## ZnO, layered hexagonal, buckling suppressed by constraint, Ca dopant on 25% of cation sites, wz (0001) in-plane lattice, ε_∥ = -3%, 1 SQS, Zn₃₆Ca₁₂O₄₈
HSE06 on r²SCAN+rVV10 geometries results
remark: not checked against measurements
valence band offset (this phase's VBM minus the wurtzite film's, aligned on the anions): 0.19 eV
energy of the lowest unoccupied state measured from the wurtzite film's, with the anions as the common reference: -0.01 eV

## ZnO, layered hexagonal, buckling suppressed by constraint, Be dopant on 8.33% of cation sites, wz (0001) in-plane lattice, ε_∥ = 0%, 1 SQS, Zn₄₄Be₄O₄₈
HSE06 on r²SCAN+rVV10 geometries results
remark: not checked against measurements
valence band offset (this phase's VBM minus the wurtzite film's, aligned on the anions): 0.19 eV
energy of the lowest unoccupied state measured from the wurtzite film's, with the anions as the common reference: 0.38 eV

## layered hexagonal phase of AlN containing zinc at 16.7% and titanium at 16.7% of the cation sites, constrained to stay flat, wz (0001) in-plane lattice, ε_∥ = +1%, 1 SQS, Al₃₂Zn₈Ti₈N₄₈
HSE06 on r²SCAN+rVV10 geometries results
remark: not checked against measurements
valence band offset (this phase's VBM minus the wurtzite film's, aligned on the anions): 0.80 eV
energy of the lowest unoccupied state measured from the wurtzite film's, with the anions as the common reference: -0.36 eV

## layered hexagonal (held flat) AlN with Y on 33.3% of the cation sites, clamped to the wurtzite phase's (0001) plane at +1% biaxial strain, one quasi-random Al32Y16N48 cell
HSE06 on r²SCAN+rVV10 geometries results
remark: not checked against measurements
valence band offset (this phase's VBM minus the wurtzite film's, aligned on the anions): 0.84 eV
energy of the lowest unoccupied state measured from the wurtzite film's, with the anions as the common reference: -0.39 eV